Computed values

CoRuNb2 [P4/mmm]
functional: HISS
calculated E_g: 0.00 eV